PET-MAD corrected by r²SCAN, by classical dynamics predicts that Ba2BiVO6 (space group Cmc21) (element: O, temperature: 1200, vacancies: 2) has a base-10 logarithm of the partial ionic conductivity of oxygen at 1200 K with 2% of O sites unoccupied (value or upper bound) of -0.81 log₁₀ of S/cm and an E_a for O diffusion (2% O-site vacancies, DFT-corrected MLIP-MD) of 0.47 eV.